intermetallic NbW2Mo8 (space group C2/m) (+1.2% biaxial strain in the (001) plane) was studied in r2SCAN, where its DOS within ~0.4 eV of E_F equals 0.527 states/eV per atom, its energy relative to the unstrained structure equals 5.905 meV atom⁻¹ and its half-trace of the in-plane stress tensor (compression negative) equals 5.034 GPa.
Within PBEsol, intermetallic MnPd4CuGa2 (space group P4/mmm) is found to have a DOS within ~0.4 eV of E_F of 0.404 states/eV per atom and a max. atomic spin moment m_s of 3.713 Bohr magnetons.
Within HSE06, BaCa3Pt6Cu2 (space group R3m) is found to have a DOS within ~0.4 eV of E_F of 0.370 states/eV per atom.
lanthanum cobalt germanide (LaCoGe) (space group P4/nmm) (spins alternating (001) planes) was studied in HISS, where its DOS within ~0.4 eV of E_F equals 0.367 states/eV per atom and its max. atomic spin moment m_s equals 1.861 Bohr magnetons.
hafnium gallium nitride (Hf10Ga6N) (space group P-31m) (+0.75% shear strain between [11-20] and [1-100]) was studied in PBEsol, where its DOS within ~0.4 eV of E_F equals 0.677 states/eV per atom, its energy relative to the unstrained structure equals 0.211 meV atom⁻¹ and its tangential stress equals 0.534 GPa.
Within OFR2, intermetallic TaPt6Ga (space group P4/mmm) is found to have a DOS within ~0.4 eV of E_F of 0.312 states/eV per atom.
Within r2SCAN, intermetallic Ta2Nb2Ru5Co (space group C2/m) is found to have a DOS within ~0.4 eV of E_F of 0.575 states/eV per atom and a total energy minus that of the Cm configuration in which 80% of pairs are unlike of 6.191 meV atom⁻¹.
Ti4Ru2Fe4Ir2Zn3Ga (space group Fmm2) was studied in r2SCAN (remark: doubtful), where its DOS within ~0.4 eV of E_F equals 0.663 states/eV per atom, its spin polarization near the Fermi level equals -42.54 % and its max. atomic spin moment m_s equals 2.418 Bohr magnetons.
Within PBEsol, intermetallic Sc2IrCo (space group P4/mmm) (P4/mmm order with 67% unlike pairs) is found to have a DOS within ~0.4 eV of E_F of 0.420 states/eV per atom, a spin polarization near the Fermi level of 13.81 % and a max. atomic spin moment m_s of 0.417 Bohr magnetons.
copper aluminum indium sulfide (Cu4AlInS6) (space group Cm) (+2% uniaxial strain along [001]) was studied in r2SCAN, where its DOS within ~0.4 eV of E_F equals 0.529 states/eV per atom, its energy relative to the unstrained structure equals 1.907 meV atom⁻¹ and its axial stress under uniaxial loading (tensile positive) equals 1.591 GPa.
CuRh5Al9 (space group R3) was studied in mTASK, where its DOS within ~0.4 eV of E_F equals 0.374 states/eV per atom.
Within r2SCAN, Sc3Sb2Te (space group C2/c) is found to have a DOS within ~0.4 eV of E_F of 0.442 states/eV per atom and an E − E(Immm ordering) of -0.168 meV atom⁻¹.
Within PBEsol, intermetallic Y2CoIn8 (space group P4/mmm) is found to have a DOS within ~0.4 eV of E_F of 0.421 states/eV per atom, an arithmetic mean of the Voigt and Reuss shear moduli of 36.10 GPa, a VRH-averaged elastic modulus E of 92.57 GPa, an elastic stiffness coefficient c11 of 125.2 GPa, an elastic stiffness coefficient c12 of 44.33 GPa and an elastic stiffness coefficient c13 of 44.41 GPa.
Within PBEsol, AuCu2GeTe4 (space group Aem2) is found to have a DOS within ~0.4 eV of E_F of 0.404 states/eV per atom and an E − E(I-42m ordering) of 5.529 meV atom⁻¹.
intermetallic InSnCu2 (space group P-3m1) (P-3m1 order with 75% unlike pairs) was studied in HSE06, where its DOS within ~0.4 eV of E_F equals 0.288 states/eV per atom.
yttrium manganese iron silicide (YMnFeSi2) (space group F222) (at 3 GPa) was studied in r2SCAN, where its DOS within ~0.4 eV of E_F equals 0.510 states/eV per atom, its spin polarization near the Fermi level equals -28.19 % and its max. atomic spin moment m_s equals 2.468 Bohr magnetons.